SrFe2Ga9 (P6/mmm) by r2SCAN meta-GGA -> NN Fe–Ga separation 2.30 Å, NN Sr–Ga separation 3.41 Å
Ca3Ni2Ge7 (Cmmm) by r2SCAN meta-GGA -> NN Ni–Ge separation 2.33 Å, NN Ca–Ge separation 2.98 Å
C17H12ClNO (P-1, #2) by r2SCAN+rVV10 -> NN H–N separation 1.02 Å, NN C–H separation 1.08 Å, NN C–O separation 1.23 Å, minimum C–C interatomic distance 1.37 Å, NN C–Cl separation 1.74 Å
K3Ac2PuSe6 (C2/m, #12) by r2SCAN+rVV10 -> NN Pu–Se separation 2.97 Å, NN Ac–Se separation 3.10 Å, NN K–Se separation 3.30 Å
Sr2Ni3RhSb4 (P-4m2, #115) by r2SCAN meta-GGA -> NN Ni–Sb separation 2.57 Å, NN Rh–Sb separation 2.62 Å, NN Sr–Ni separation 3.38 Å
Hg2SICl (C2/m) by r2SCAN+rVV10 -> NN Hg–S separation 2.35 Å, NN Hg–Cl separation 2.37 Å, NN Hg–I separation 2.77 Å
CsAsP2O8 (R-3, #148) by r2SCAN meta-GGA -> NN P–O separation 1.48 Å, NN As–O separation 1.82 Å, NN Cs–O separation 3.10 Å
AgCu2Br6 (C2/c, #15) by r2SCAN+U+rVV10 -> NN Cu–Br separation 2.36 Å, NN Ag–Br separation 2.52 Å
Ba3TaP4 (Pnma, #62) by r2SCAN+rVV10 -> NN Ta–P separation 2.33 Å, NN Ba–P separation 3.14 Å
Ca2Cu2In (Cmmm, #65) by r2SCAN meta-GGA -> minimum Cu–Cu interatomic distance 2.46 Å, NN Cu–In separation 2.87 Å, NN Ca–Cu separation 2.98 Å
ScNiSb (P63/mmc) by r2SCAN meta-GGA -> NN Ni–Sb separation 2.49 Å, NN Sc–Ni separation 2.77 Å, NN Sc–Sb separation 2.96 Å
ZrTiCu2 (Fm-3m, #225) by r2SCAN meta-GGA -> NN Ti–Cu separation 2.75 Å, NN Zr–Cu separation 2.75 Å